Calculated properties

substrate-free ultrathin film of anatase-type TiO2 (parent space group I41/amd, (101) orientation, 6 cation layers), 2×1 cell, bare, doped with 2 Y for Ti and 1 O vacancy per 39 Å² cell, dopants in the second cation layer by LDA on r2SCAN+rVV10 geometries (remark: not checked against measurements) → solution energy (taking up bixbyite Y2O3 and giving off rutile TiO2) 0.978 eV per Y, doping-induced shift of the dopant-side vacuum level relative to the far-side vacuum level -0.43 eV
N(CH3)2 on Al/Ru-terminated RuAl(110) by rev-vdW-DF2 → nearest-neighbour H_ads–Ru_surf distance 1.95 Å, nearest-neighbour N_ads–Al_surf distance 1.97 Å, nearest-neighbour N_ads–Ru_surf distance 2.22 Å, maximum C-H bond length within the adsorbate 1.13 Å, maximum C-N bond length within the adsorbate 1.48 Å
undercoordinated C site (three Si neighbors, one dangling bond) to which F has been added near the boundary between SiO2 and the polar planes of 4H-SiC (model 2), 1.0 Å into the 4H-SiC from interface 2, the C face, (000-1), of 4H-SiC against SiO2 by HISS (remark: one site in one model; the site was built around H, so may be tight; a lower structure may be missing; not checked against measurements) → passivation energy (negative if exothermic) relative to molecular F2, for E_F at the 4H-SiC mid-gap -2.84 eV, passivation ΔE (exothermic negative) for reaction with HF giving off 1/2 H2, Fermi level at gap center of 4H-SiC 0.20 eV
vacancy on a Si site near the interface of pseudomorphic Si on Si0.75Ge0.25(001), 2.1 Å into the Si0.75Ge0.25 from interface 1, at a site bonded to 4 Si by hybrid DFT (HSE06) (remark: one site in one model; one charge is only metastable; a nearby site is lower; a lower state of another sort isn't counted; this method missed its lab check) → (+2/+1) charge transition level above the VBM of Si0.75Ge0.25 -0.12 eV, E_C − E_t (+2/+1, Si0.75Ge0.25) 1.13 eV, +2/+1 CTL with respect to the VBM of Si 0.04 eV, E_CBM(Si) − ε(+2/+1) 0.94 eV
baddeleyite-type hafnium oxide, O-site Te, charge -1, spin 1/2, on the O site with 3 Hf at a mean 2.08 Å, about C1 symmetry by r2SCAN on HSE06 geometries → combined contribution of all hafnium atoms to the net spin magnetisation 0.68 electrons, combined contribution of all oxygen atoms to the net spin magnetisation 0.31 electrons, combined contribution of all tellurium atoms to the net spin magnetisation 0.01 electrons
regular Ga-O bond in the near-interface region of SiO2 on the polar surfaces of GaN, 0.0 Å into the GaN from interface 1, the Ga face, (0001), of GaN against SiO2, total charge 0, reaction: Ga-O + H2 → Ga-H + H-O by HISS (remark: one path at one site in one model; an end point may not be fully relaxed; not checked against measurements) → energy of the initial state with respect to the neutral site plus free H2 0.02 eV, transition-state energy relative to the isolated neutral site and gas-phase H2 0.09 eV, energy of the reaction-path end point relative to the neutral site and H2 at infinite separation -0.98 eV
amorphous In-Zn oxide (In:Zn = 2:1), O atom (bonded to 3 In and 1 Zn; 2.68 Å from the defect) (the higher in coupling of 2 such) at an O vacancy holding two H (charge 0; as two H on metals; the missing O was bonded to 4 In; nearest metals In at 1.9 Å, In at 2.1 Å, In at 2.4 Å, In at 2.6 Å and In at 3.4 Å) by HSE06 on r2SCAN geometries (remark: such values missed their lab check; a learned potential made the glass) → ¹⁷O C_Q 4.93 MHz
orthorhombic antipolar Hf0.5Zr0.5O2 (space group No. 61, Pbca) containing strontium on 6.25% of its cation sites and charge-balancing oxygen vacancies on 3.12% of its O sites, clamped to the polar phase's (111) plane at 0% biaxial strain, in its own lowest orientation, one quasi-random Hf15Zr15Sr2O62 cell by DFT-LDA (remark: not checked against measurements) → calculated VBM–CBM gap (counting any defect levels) 3.81 eV
Ga-Zn-O in the amorphous phase (Ga:Zn at. ratio 2:1), O atom (neighbours Ga at 1.81 Å (which has 4 O), Zn at 1.88 Å (4 O), Ga at 1.88 Å (3 O); 2.51 Å from the defect) at an O vacancy with one H 3.0 Å away (charge 0; as H on metal; the missing O was bonded to 2 Ga and 2 Zn; the metals nearest to the vacant site are Ga at 1.9 Å, Zn at 2.1 Å, Ga at 2.1 Å, Zn at 3.2 Å and Ga at 3.2 Å) by HSE06 on r2SCAN geometries (remark: a learned potential made the glass; this form is never the stable one in HSE06) → s-like net spin within the atom's PAW radius 0.003 electrons, p component of the local spin magnetization in the PAW sphere 0.032 electrons
gaseous Hf(NH2)2(NMe2), name: diamido(dimethylamido)hafnium by binary-encounter-Bethe (BEB) theory on G0W0 levels//ωB97X-D3(BJ) (remark: not checked against measurements) → ⟨σ_ion v⟩ for Maxwellian electrons at kT_e = 2 eV 2.2e-15 m³/s, ⟨σ_ion v⟩ for Maxwellian electrons at kT_e = 3 eV 1e-14 m³/s, ⟨σ_ion v⟩ for Maxwellian electrons at kT_e = 5 eV 4.3e-14 m³/s, ⟨σ_ion v⟩ for Maxwellian electrons at kT_e = 10 eV 1.7e-13 m³/s
clean GaAs(110), neutral Be atom on Ga's site, 1.35 nm² cell by r2SCAN+rVV10 → average bond length between Be in the outermost atomic layer and its host neighbors 2.22 Å, ⟨d(Be–host)⟩ for Be in atomic layer 2 2.30 Å, mean Be–host bond length d_avg at a site in the third atomic layer 2.29 Å, ⟨d(Be–host)⟩, layer 4 2.28 Å, average Be–host bond length for Be in the sixth atomic layer 2.29 Å
chlorinated rutile TiO2(110), with 2.6 terminal Cl and 2.6 bridging Cl per nm², recoil ejection of Cl from the surface, kick along the outward normal to the Cl atom, which has 1 Cl-Ti bond to the surface and is outermost, 1.15 nm² cell at 0 K, one trajectory after a recoil of 4.646 eV by r2SCAN molecular dynamics → potential energy gain after 10.49 fs 0.92 eV, potential energy gain after 23.58 fs 2.14 eV, potential energy gain after 40.05 fs 3.04 eV, potential energy gain after 58.05 fs 3.57 eV, potential energy gain after 82.05 fs 3.92 eV
SiH3N(CH3)2(ads) → N(CH3)2(ads) + SiH3(ads) on Si-terminated MoSi2(112) (tetragonal phase) precovered with 5.6×10¹⁴ I atoms/cm², 1.24 nm² cell by rev-vdW-DF2 (remark: this method missed its lab check on clean surfaces' barriers; the surface itself rearranges; the layer rearranges into a higher form than its reference, and a lower one may exist; the search may have missed a lower arrangement of the layer) → activation energy (E_a) relative to the adsorbed reactant state 1.29 eV, apparent activation energy relative to the gas-phase reactant 0.90 eV, difference in gas-referenced transition-state energy between the covered and clean surfaces (covered − clean) 1.74 eV
(101) surface of α-cristobalite SiO2 with a single-silanol density of 4.9 nm⁻², C atom (in C7H15N2, which has no bond to the surface; bonded to N and 2 C; one of 2 alike) of reacted N,N'-dimethyl-2,4-pentanediimine (enamine) (turned into C7H15N2 (with H from the slab, with no bond to the surface)), coverage 0.61 per nm² by r2SCAN ΔSCF on r2SCAN+rVV10 geometries (remark: not checked against measurements; other products may be lower) → core-level C 1s binding-energy shift (relative to C bonded to N and 2 C in gaseous Hnacnac, a mean over 2 such atoms) 1.42 eV, initial-state part of the C 1s shift (relative to C bonded to N and 2 C in gaseous Hnacnac, a mean over 2 such atoms) 2.08 eV, final-state (screening) part of the C 1s shift (relative to C bonded to N and 2 C in gaseous Hnacnac, a mean over 2 such atoms) -0.66 eV
In-Zn-O in the amorphous phase (In:Zn at. ratio 1:5), Zn atom (neighbours O at 1.90, 1.90 and 1.91 Å; nearest metal Zn at 2.74 Å; 2.08 Å from the defect) at an O vacancy (charge +2; the missing O was bonded to 4 Zn; nearest metals Zn at 2.0 Å, Zn at 2.1 Å, Zn at 2.3 Å, Zn at 2.5 Å and Zn at 3.3 Å) by HSE06 ΔSCF on r2SCAN geometries (remark: not checked against measurements; a learned potential made the glass; includes a lasting rearrangement of the glass; without the cell's charged background, about 0.2 eV higher per unit of positive charge) → Zn 2p chemical shift in binding energy, referenced to the average of all Zn sites in the defect-free film 1.05 eV
Pbcn HfO2 with 1.56% of the O sites vacant (uncompensated), clamped to the polar phase's (001) plane at 0% biaxial strain, in its own lowest orientation, Hf32O63 cell by r2SCAN+rVV10 (remark: not checked against measurements) → shortest cell edge in the pseudocubic setting 5.017 Å, intermediate-length cell edge in the pseudocubic setting 5.230 Å, length of the longest pseudocubic cell edge 5.600 Å
Al(CH3)2Cl2 + NiCl → Al(CH3)Cl2 + Ni(CH3)Cl reaction with all species adsorbed on Al-terminated NiAl(100) by harmonic transition-state theory on rev-vdW-DF2 (remark: this method missed its lab check on barriers; the saddle is only one stage's, and another may be higher; DFT didn't follow the whole path) → log10(k_f/s⁻¹) at 200 °C, per site at unit coverages 8.3, log10(k_f/s⁻¹) at 300 °C, per site at unit coverages 9.0, log10(k_f/s⁻¹) at 400 °C, per site at unit coverages 9.4, 300 °C reverse rate constant per site at unit coverages, log10(k/s⁻¹) 2.5
ordered Hf0.5Zr0.5O2 (space group No. 7), Hf-site Ta neighboring a vacant O site, polar orthorhombic phase, Hf and Zr in alternate (001) planes, charge -3, on the O site with 2 Zr at 2.04 to 2.16 Å and 1 Hf at 2.13 Å, atom: Zr with 6 O at 2.20 to 2.48 Å and 1 Ta at 2.79 Å, 1.8 Å from the defect by r2SCAN ΔSCF (remark: such values missed their lab check, which had only other elements; less sure, as charge may have moved towards the hole) → ΔE_B(Zr 3d) relative to the perfect crystal -2.83 eV, final-state relaxation contribution to the Zr 3d BE shift from the perfect-lattice value -1.18 eV
polar orthorhombic ZrO2 (space group Pca2_1) with 6.25% of the cations replaced by Nb and 3.12% of the anions replaced by N, stress-free, one quasi-random Zr30Nb2O62N2 cell, uniform polarization reversal with the polar and spacer layers swapping roles by DFT (PBEsol) (remark: not checked against measurements; another path to the same state is lower) → ΔE_sw (switching barrier) 97.4 meV per formula unit
rhenium (Re) (space group No. 194), freestanding 0.63-nm-thick (10-11)-oriented thin film, 6 atomic layers, both faces Re-terminated and cut 0.35 Å above the next layer by RPBE on rescaled r2SCAN geometries → density of states at the Fermi level 1.16 states/(eV atom)
Cl-terminated Si0.5Ge0.5(100)-(2×1) with one Cl per dimer atom, etch step (*Ge)2GeCl2 + HCl(g) → (*Ge)GeCl3 + *GeH (HCl breaking the Ge-Ge back bond; once the site has reacted with 1 HCl), at the Ge that starts bonded to Cl at 2.17, Cl at 2.18, Ge at 2.45 and Ge at 2.46 Å, whose 2.46 Å bond breaks, 1.22 nm² cell by RPBE//r2SCAN+rVV10 (remark: r2SCAN+rVV10 missed its lab check on barriers; includes the strain of a crowded layer; one random arrangement of the alloy) → activation barrier relative to the adsorbed reactants 1.85 eV, energy of the transition state with respect to the infinitely separated reactants 1.91 eV, backward barrier 1.47 eV, effective barrier (largest energy rise from an earlier to a later state along the pathway) 1.91 eV
surface reaction ZrBr2* → ZrBr* + Br* over ZrSi2(021), Si-terminated, axes c < a < b by r2SCAN+rVV10//rev-vdW-DF2 (remark: the same calculation in rev-vdW-DF2 missed its lab check) → activation energy (E_a) relative to the adsorbed reactant state 0.84 eV
an extra Ru atom in amorphous Sc2O3, charge +3, Fermi level at mid-gap, mean over cells' lowest sites by HSE06 on r2SCAN geometries (remark: not checked against measurements; a learned potential made the glass) → solution energy (atomic Ru reference) -3.08 eV
ordered Mg0.5Zn0.5O (space group No. 26), Mg-site Ni, an ordered alloy by DFT (r2SCAN) → nickel Bader net charge at a total defect charge of +1 1.48 e, nickel Bader net charge at a total defect charge of 0 1.23 e
lithium fluoride (LiF) (space group No. 225), in tension along [111], other stresses relaxed by DFT (r2SCAN) (remark: past the first instability in r2SCAN) → length of the most stretched Li–F bond at 32.5% tensile strain 2.242 Å, length of the most stretched Li–F bond at 35% tensile strain 2.266 Å, length of the most stretched Li–F bond at 37.5% tensile strain 2.291 Å, length of the most stretched Li–F bond at 40% tensile strain 2.317 Å, length of the most stretched Li–F bond at 42.5% tensile strain 2.343 Å, length of the most stretched Li–F bond at 45% tensile strain 2.371 Å
otherwise hydrogen-terminated Si(110) surface, band of the bend of SiH bonded to two Cl and Si (the higher in wavenumber of 2 such; one mode per cell) at the reacting site after the step SiHCl3(g) → SiHCl2* + Cl* (at two bonded surface atoms (bare Si and bare Si)), 1.3 nm² cell by r2SCAN+rVV10 (remark: not checked against measurements; the product may have lower forms) → integrated IR absorption intensity per cell, polarised along the surface normal 0.9 km/mol
Ti45Si30C25 in amorphous form, melt-quenched by DFT (PBEsol) (remark: some light atoms bonded to each other; a learned potential made the glass) → closest C···C contact 1.35 Å, separation of the closest C–Si pair 1.83 Å, separation of the closest C–Ti pair 1.96 Å, closest Si···Si contact 2.29 Å, separation of the closest Si–Ti pair 2.38 Å, closest Ti···Ti contact 2.58 Å
antiferrodistortive strontium titanate, Ti-site Cr, net spin 2 μB at charge 0 and 3 μB at charge -1 by DD-r2SCAN (remark: depends on the cell's size; may include a distortion of the host itself; such values missed their lab check) → PL FWHM (0 K, electron capture, initial charge 0) 0.59 eV
H-Ge(111) surface with each top Ge atom singly terminated, etch step (*Ge)SiCl3 + H2O(g) → *GeH + SiCl3(OH)(g) (H2O breaking the last Si-Ge back bond), 1.25 nm² cell by transition-state theory on rev-vdW-DF2//r2SCAN+rVV10 (remark: r2SCAN+rVV10 missed its lab check on barriers) → decadic logarithm of the barrier-crossing frequency per vacant site in s⁻¹ from the gas at 1 Torr and 25 °C -20.0, decadic logarithm of the barrier-crossing frequency per vacant site in s⁻¹ from the gas at 1 Torr and 250 °C -10.5, decadic logarithm of the barrier-crossing frequency per vacant site in s⁻¹ from the gas at 1 Torr and 600 °C -5.4, common logarithm of the rate coefficient in s⁻¹ for crossing the barrier from the adsorbed state at 25 °C -14.3, common logarithm of the rate coefficient in s⁻¹ for crossing the barrier from the adsorbed state at 250 °C -4.0
the aqueous oxidation of the Ge-Ge bond of Ge(OH)F2-GeH3 (a cluster model of germanium) by H2O2, 3 further explicit waters, etchant at 1 mol/L, multistep oxidation by PBE0-D3(BJ)/SMD//B3LYP-D4 (remark: this method missed its lab check; in ωB97M-V/SMD it lies below a neighboring minimum, so is no barrier from that side) → ΔG‡(TS2, H transfer) measured from the separated reactants at 25 °C 34.3 kJ/mol
Ga-Zn-O in the amorphous phase (Ga:Zn at. ratio 1:2), O atom (neighbours Zn at 1.82 Å (which has 3 O), Zn at 1.93 Å (4 O), Zn at 1.95 Å (5 O); 3.61 Å from the defect) at an O vacancy (charge +2; the missing O was bonded to 2 Ga and 2 Zn; nearest metals Zn at 2.1 Å, Ga at 2.5 Å, Ga at 2.6 Å, Ga at 2.6 Å and Zn at 2.7 Å) by DFT (r2SCAN) (remark: such values missed their lab check; a learned potential made the glass; the sign means little, as η is near 1) → ¹⁷O C_Q 4.13 MHz, asymmetry parameter of the nuclear quadrupole interaction 0.97
regular silicon–oxygen bond near the interface of monoclinic HfO2(001) on amorphous SiO2, 0.6 Å into the amorphous SiO2 from interface 1, total charge 0, reaction: Si-O + a free H atom → Si• + H-O by RPBE (remark: one path at one site in one model; the bonds that change differ from those named; not checked against measurements) → activation barrier in the forward direction 0.68 eV, backward barrier 0.84 eV, energy of the final state relative to the initial state -0.15 eV